DFT results

At the r2SCAN+rVV10 level, a Hf atom (in Br3Hf; bonded to 3 Br, and to 4 N of the surface) of the adsorbed product of the step N-H* + HfBr4 → N-HfBr3* + HBr on β-Si<sub>3</sub>N<sub>4</sub> (0001) with surface densities of 6.0 nm⁻² for NH<sub>2</sub> and 6.0 nm⁻² for NH (coverage 0.67 per nm²) (remark: the product may have lower forms) shows a shortest bond length Hf-Br of 2.63 Å, a longest bond length Hf-Br of 2.75 Å, a shortest bond length Hf-N (to the surface) of 2.09 Å, a longest bond length Hf-N (to the surface) of 2.54 Å and a height above the adsorbate-free surface's top heavy atom of 0.6 Å.